HSE06 hybrid DFT run on In2Mg in Cmmm, #65 (remark: doubtful: it includes the strain energy of another functional's geometry) finished: E_f = -0.03 eV per atom
r2SCAN+rVV10 run on AgInSeTe in Cc, #9 (remark: doubtful: it includes the strain energy of another functional's geometry) finished: E_f = -0.40 eV per atom
PET-OMat-S (machine-learned potential) run on Ba2IP in R-3m, #166 finished: E_f = -1.50 eV per atom
DFT (PBEsol) run on La2Nb3Rh4Ta in C222, #21 finished: E_f = -0.32 eV per atom
PET-MAD-S 1.6 (machine-learned potential) run on Cd7Se8Zn in P3m1, #156 finished: E_f = -0.76 eV per atom
RPA@r2SCAN run on SrMgO4 in C2 finished: E_f = -1.91 eV per atom
r2SCAN meta-GGA run on Ag2BLi6 in Fm-3m, #225 finished: E_f = 0.23 eV per atom
DFT (PBEsol) run on Al3Co4Mo in P4/mmm, #123 finished: E_f = -0.41 eV per atom
DFT (PBEsol) run on CdO6Pt3 in Cmmm, #65 finished: E_f = -0.75 eV per atom
HSE06 hybrid DFT run on As2Cd3O8 in P-1, #2 finished: E_f = -1.32 eV per atom [measured: As2Cd3O8 (phase not stated): formation enthalpy = -1934.3 kJ/mol (298.15 K)]
optB88-vdW run on AuGe3Sr in I4mm, #107 finished: E_f = -0.41 eV per atom
r2SCAN+D3(BJ) run on CdMgTe2 in Pm, #6 finished: E_f = -0.71 eV per atom
PET-OMAD-S (machine-learned potential) run on Ag2AlBSe4 in I-4, #82 finished: E_f = -0.31 eV per atom
rSCAN run on AgCu2Ir in Pmmm, #47 (remark: doubtful: it includes the strain energy of another functional's geometry) finished: E_f = 0.21 eV per atom
LAK run on Mn2CSb in P63/mmc (remark: doubtful: it includes the strain energy of another functional's geometry) finished: E_f = 0.28 eV per atom
vdW-DF-cx run on Si2W2Zr in P4/mbm, #127 (remark: doubtful: it includes the strain energy of another functional's geometry) finished: E_f = -0.27 eV per atom
r2SCAN meta-GGA run on Ba2SrO3 in P-3m1 finished: E_f = -2.86 eV per atom
DFT (PBEsol) run on GeMoSi3W in Cm, #8 finished: E_f = -0.42 eV per atom
DFT (PBEsol) run on CaV2O6 (calcium metavanadate) in C2/m, #12 finished: E_f = -2.68 eV per atom [measured: formation enthalpy = -2329.3 kJ/mol, or -2.6824 eV/atom (single crystal, 298 K)]
DFT (PBEsol) run on Ti2Y in R-3m, #166 finished: E_f = 0.25 eV per atom
PET-OMAD-S (machine-learned potential) run on CaS3Sn in Pnma, #62 finished: E_f = -1.05 eV per atom
r2SCAN+rVV10 run on Al2KLiSi2 in P4mm, #99 (remark: doubtful: it includes the strain energy of another functional's geometry) finished: E_f = -0.13 eV per atom
DFT (PBEsol) run on Li5Zn4 in P-3m1, #164 finished: E_f = -0.17 eV per atom
r2SCAN meta-GGA run on NPdTi2 in R3m, #160 finished: E_f = -1.24 eV per atom
WC run on Cd3HgS2Te2 in P3m1, #156 finished: E_f = -0.38 eV per atom
DFT (PBEsol) run on SrHN in I4mm finished: E_f = -0.76 eV per atom
DFT (PBEsol) run on AlMo3Ni3Ti5 in Cmm2, #35 finished: E_f = -0.30 eV per atom
r2SCAN+D4+SOC run on CuAgZnSiTe4 in I-4 finished: E_f = -0.18 eV per atom
HSE06 hybrid DFT run on PdPtYZr in F-43m, #216 finished: E_f = -0.97 eV per atom
MACE-MPA-0 (machine-learned potential) run on LaAgOS (lanthanum silver oxysulfide) in Cmme, #67 finished: E_f = -2.07 eV per atom
DFT-LDA run on Ti5W2Zn4Zr in I4/mmm, #139 (remark: doubtful: it includes the strain energy of another functional's geometry) finished: E_f = -0.17 eV per atom
DFT-LDA run on Ca2NiPd in Fm-3m, #225 finished: E_f = -0.29 eV per atom